diphosphorus pentaselenide (space group Fdd2)
functional: PBEsol
directional harmonic mean hole mass ⟨1/m_h*⟩⁻¹: 0.803 m_0

ordered In0.5Ga0.5N (space group Cm)
functional: PBE
directional harmonic mean hole mass ⟨1/m_h*⟩⁻¹: 0.193 m_0

AlBN2 (space group R3m), -2% biaxial strain in the (0001) plane
functional: r2SCAN
remark: doubtful
directional harmonic mean hole mass ⟨1/m_h*⟩⁻¹: 0.705 m_0

yttrium monoaluminate (space group P63/mmc), with the lattice vectors of InAlO3
functional: r2SCAN
directional harmonic mean hole mass ⟨1/m_h*⟩⁻¹: 1.254 m_0

NaNbSe2 (space group P63/mmc), -1.2% biaxial strain in the (0001) plane
functional: r2SCAN
remark: doubtful
directional harmonic mean hole mass ⟨1/m_h*⟩⁻¹: 0.779 m_0

Au8O3S (space group P-42m)
functional: PBEsol
directional harmonic mean hole mass ⟨1/m_h*⟩⁻¹: 0.255 m_0

ScInZn2Al2O8 (space group Pm), external pressure of 3 GPa
functional: r2SCAN
remark: doubtful
directional harmonic mean hole mass ⟨1/m_h*⟩⁻¹: 1.888 m_0

GeSi5 (space group P3m1), -1% uniaxial deformation along [0001]
functional: LDA
directional harmonic mean hole mass ⟨1/m_h*⟩⁻¹: 0.206 m_0

anti-CdCl2-type dicesium oxide
functional: PBEsol
directional harmonic mean hole mass ⟨1/m_h*⟩⁻¹: 2.312 m_0

MgSiO3 (space group R32)
functional: r2SCAN
directional harmonic mean hole mass ⟨1/m_h*⟩⁻¹: 2.807 m_0

InSc5N6 (space group P-3m1)
functional: PBE
directional harmonic mean hole mass ⟨1/m_h*⟩⁻¹: 0.387 m_0

Tl2TeCl6 (space group Fm-3m), +2% uniaxial deformation along [001]
functional: LDA
remark: doubtful
directional harmonic mean hole mass ⟨1/m_h*⟩⁻¹: 3.334 m_0